Task: estimate the PBEsol result for CsTlP2S6 in Imm2.
Answer: G_VRH 4.81 GPa, Hill-averaged Young's modulus 12.49 GPa, longitudinal sound speed in the polycrystalline material 2.134 km/s, transverse wave speed c_T in a polycrystalline solid 1.145 km/s and Debye temperature derived from elastic moduli 127.3 K